At the r2SCAN+rVV10 level, the (021) VAs surface (P63/mmc, no. 194) shows an E_vac − E_F of 4.9 eV.
According to r²SCAN, Co4GaGe3 (R3) has a shear modulus of 92 GPa and an E of 234 GPa.
At the r2SCANh level, BiGa28Al3O48 (P1, no. 1) shows an average volume per atom of 10 A^3/atom.
According to r²SCAN, Hf3TiN4 (R-3m, no. 166) has an E_surf for the lowest-energy termination of the most easily formed face in the N-rich limit of 1.53 J m⁻².